We ran r2SCAN on tetragonal ordered SrIr2Sb0.5As1.5 (P-4m2, No. 115) and found that its quadrupole coupling size (Sb) is 233 MHz and its highest NQR line (Sb) is 69.8 MHz. When tetragonal Hf-Zr-Rh compound HfZr2Rh (P4/mmm, No. 123) is calculated with r2SCAN, the electrons per atom (filled shells, Hf 5d) is 3.1, the band centre from the Fermi level (filled shells, Hf 5d) is -1.23 eV, the electrons per atom (filled shells, Zr 4d) is 3.0, the band centre from the Fermi level (filled shells, Zr 4d) is -1.91 eV, the electrons per atom (filled shells, Rh 4d) is 8.3 and the band centre from the Fermi level (filled shells, Rh 4d) is -2.96 eV.